Computed values

1. Ga-Zn-O in the amorphous phase (Ga:Zn at. ratio 1:2), Zn atom (bonded to 4 O; 3.75 Å from the defect) at an O vacancy (charge 0; the missing O was bonded to 1 Ga and 2 Zn; nearest metals Zn at 1.4 Å, Ga at 1.5 Å, Zn at 2.2 Å, Ga at 3.2 Å and Ga at 3.5 Å): DFT-r2SCAN (remark: such values missed their lab check; a learned potential made the glass; the sign means little, as η is near 1) zinc-67 quadrupolar coupling C_Q -19.3 MHz, asymmetry parameter η of the electric field gradient tensor 0.90
2. all-amorphous Al2O3-on-InGaZnO4 stack, O atom (bonded to 1 Ga at 1.85 Å and 2 Zn at 1.90 to 1.95 Å; 4.6 Å from the defect's centre; 1.7 Å into the amorphous InGaZnO4 from the interface) at an O vacancy with added N (charge -1; 2.5 Å into the amorphous InGaZnO4 from the interface) in a stack: HSE06 ΔSCF (remark: atoms' shifts narrowly missed their lab check; one small model of the interface; includes a wider rearrangement of the stack) defect-induced shift in the O 1s binding energy of the same atom -0.34 eV
3. Si(100)(2×1) with 0.5 ML OH and 0.5 ML H paired on each dimer, with OH confined to one side of the row, C atom (bonded to H, 2 C and Mg; one of 10 alike) of intact adsorbed MgCp2, coverage 0.85 per nm²: PBEsol ΔSCF on r2SCAN+rVV10 geometries (remark: its lab check passed, but had no case like this) BE(C 1s) relative to E_vac of the surface prior to adsorption (single-line experimental calibration) 288.32 eV
4. wurtzite ZnO (P63mc, no. 186), vacancy-Si pair (V_Zn–Si_Zn), in its lowest form at each charge: DFT-HSE06 (remark: not checked against measurements) lowest principal elastic dipole moment at charge +2 and EF = Ev (positive sign: defect expands the lattice) 2.0 eV, middle principal elastic dipole moment at charge +2, Fermi level at VBM (sign convention: positive expands the crystal) 3.8 eV, maximum eigenvalue of the elastic dipole tensor Pij for q = +2 and EF = E_VBM (positive = expansive) 5.7 eV
5. gaseous GeHMeCl2, name: dichloro(methyl)germane: ωB97M-V without VV10//ωB97X-D3(BJ) μ 2.74 D
6. SiBr adsorbed on Mo/Si-terminated tetragonal MoSi2(110): rev-vdW-DF2 (remark: some starts fell apart, so it may be short-lived) d_min(Si_ads-Si_surf) 2.32 Å, shortest interfacial Si–Mo bond, adsorbate Si to surface Mo 2.97 Å, shortest interfacial Br–Mo bond, adsorbate Br to surface Mo 2.67 Å, d(Si–Br) in the adsorbate 2.57 Å
7. a single W adatom on Mo(110) with W in a quarter of its top layer: RPBE (remark: not checked against measurements; the added element's arrangement is assumed) lowest hopping diffusion barrier 0.752 eV
8. stack of MoS2, MoS2 and WS2 (bottom to top) in AbA BcB CaC stacking, sites lettered from the bottom, anions in capitals, strained to a common lattice: HSE06 on r2SCAN+rVV10 geometries (remark: not checked against measurements) theoretical energy gap 1.5 eV
9. Nb5N6 (P63/mcm, no. 193): RPBE//rev-vdW-DF2 (remark: not checked against measurements) Gibbs free energy of formation at 200 °C from solid Nb and N2 gas at 1 bar (harmonic approximation) -0.662 eV/atom, Gibbs free energy of formation at 300 °C from solid Nb and N2 gas at 1 bar (harmonic approximation) -0.609 eV/atom, Gibbs free energy of formation at 400 °C from solid Nb and N2 gas at 1 bar (harmonic approximation) -0.556 eV/atom
10. Si2Cl6/Co(0001), clean surface, coverage 1.19 per nm², intact: r2SCAN+rVV10 (remark: this method missed its lab check; at best metastable, as a reacted form is lower in r2SCAN+rVV10) adsorption energy, negative when adsorption is favourable -0.71 eV
11. a 6-atom Mo cluster on bare TiN(100), unreacted with the surface: r2SCAN+rVV10 (remark: this method missed its lab check) energy of the heaped or upright form less the flat-lying form 0.50 eV
12. hydroxylated (0001) surface of α-quartz SiO2 with 9.7 geminal Si-OH groups per nm², etch step (*O)2Si(OH)2 + HCOOH(g) → (*O)Si(OCHO)(OH)2 + *OH (HCOOH breaking the Si-O back bond), 1.44 nm² cell: transition-state theory on r2SCAN+rVV10 (remark: this method missed its lab check on barriers) log10 of the reaction rate per free site in s⁻¹ from the gas phase at 1 Torr and 25 °C -26.3, log10 of the reaction rate per free site in s⁻¹ from the gas phase at 1 Torr and 250 °C -15.0, log10 of the reaction rate per free site in s⁻¹ from the gas phase at 1 Torr and 600 °C -8.9, common logarithm of the rate coefficient in s⁻¹ for crossing the barrier from the adsorbed state at 25 °C -24.3, common logarithm of the rate coefficient in s⁻¹ for crossing the barrier from the adsorbed state at 250 °C -9.0, common logarithm of the rate coefficient in s⁻¹ for crossing the barrier from the adsorbed state at 600 °C -0.8
13. the reaction AlH2(Me-amd)* → AlH2* + Me-amd* on Al-terminated RuAl(100), Me-amd: N,N'-dimethylacetamidinate: RPBE//rev-vdW-DF2 (remark: this method puts whole depositions too far uphill) ΔE of reaction with adsorbates at infinite separation -0.15 eV
14. β-Si3N4(0001) with 6.0 OH and 6.0 NH per nm², band of the N-H stretch of hydrogen-bonded NH bonded to two Si (9 modes per cell), 1.5 nm² cell: r2SCAN+rVV10 (remark: not checked against measurements) infrared band strength per cell for out-of-plane polarisation 87 km/mol
15. Cl-terminated Si0.5Ge0.5(100)-(2×1) with one Cl per dimer atom, etch step (*Ge)2SiCl2 + HCl(g) → (*Ge)SiCl3 + *GeH (HCl breaking the Si-Ge back bond; once the site has reacted with 1 Cl2), at the Si that starts bonded to Cl at 2.03, Cl at 2.09, Ge at 2.37 and Ge at 2.43 Å, whose 2.37 Å bond breaks, 1.22 nm² cell: r2SCAN+rVV10 (remark: includes the strain of a crowded layer; its k-points omit Γ, so the gap may be too wide; one random arrangement of the alloy; other bonds change too) theoretical energy gap Eg of the thin slab with its surface states after reaction, before product desorption 1.13 eV
16. the first intermediate in the aqueous cleavage of the Si-O bond of Si(OH)3-OH by HF2⁻, 3 further explicit waters, etchant at 1 mol/L, associative path; at this point: adduct: B3LYP-D4/C-PCM Si-O bond distance (bond to the leaving group) 1.751 Å, Si-F bond length (entering group) 1.757 Å, new bond–leaving group bond angle 179 deg